First-principles data

r2SCAN gives LaMnSe₃ (Pnma) a calculated band-gap energy of 0.00 eV.
HSE06 gives CaHf₂O₆Sr (Pmc2₁) a calculated band-gap energy of 6.01 eV.
r²SCAN+rVV10 predicts that lanthanum(III) sulfide (R3̄c) has a calculated band-gap energy of 3.04 eV. Experiment gives La2S3 (phase not stated) a band gap of 2.7 eV.
r2SCAN predicts that Y2NiCu3Ge4 (P-4m2) has a calculated band-gap energy of 0.00 eV.
r²SCAN+rVV10 gives CdGaInSe₂Te₂ (C2) a calculated band-gap energy of 1.42 eV.
HSE06 predicts that Ba₂Li₂S₅Th (C2/m) has a calculated band-gap energy of 2.67 eV.
r2SCAN gives MgNiSi₃ (Cmmm) a calculated band-gap energy of 0.00 eV.
r2SCAN gives Al₂MgTi (P4/mmm) a calculated band-gap energy of 0.00 eV.
r2SCAN gives CoPd (Cmmm) a calculated band-gap energy of 0.00 eV. In the lab, Pd0.5Co0.5 (alloy) shows a band gap of 0 eV (metallic, no gap).
HSE06 predicts that F₆SnSr (R3̄) has a calculated band-gap energy of 8.12 eV.
HSE06 gives Cs₂HgO₄Pb (C2) a calculated band-gap energy of 2.62 eV.
HSE06 gives LaCmZr₂O₇ (Imma) a calculated band-gap energy of 4.66 eV.
HSE06 gives sodium iodate (Pnma) a calculated band-gap energy of 5.11 eV.
HSE06 gives Br₂IRu (Amm2) a calculated band-gap energy of 0.65 eV.
HSE06 gives AmO₈P₂V (C2/m) a calculated band-gap energy of 2.67 eV.
HSE06 predicts that Na2MnGeBr6 (R3) has a calculated band-gap energy of 3.63 eV.
HSE06 gives Gd₃NbO₇ (Pnma) a calculated band-gap energy of 4.39 eV.
r²SCAN+rVV10 predicts that elemental selenium (C2/c) has a calculated band-gap energy of 0.47 eV. In the lab, Se (P3121) shows a band gap of 1.8 eV (0 K).
r²SCAN+U predicts that LaMn₃O₉Sr₂ (C2/c) has a calculated band-gap energy of 0.00 eV.
HSE06 predicts that BBiRaS₄ (C2/m) has a calculated band-gap energy of 2.75 eV.
HSE06 predicts that FeNi₃S₄ (P4̄3m) has a calculated band-gap energy of 0.00 eV.
HSE06 gives C13H16N2O2S (P-1) a calculated band-gap energy of 3.24 eV.
HSE06 gives Ac₂Ca₃O₁₄Sb₃ (C2/m) a calculated band-gap energy of 0.00 eV.
r2SCAN gives Ba₃O₉PbZr₂ (P3̄m1) a calculated band-gap energy of 3.35 eV.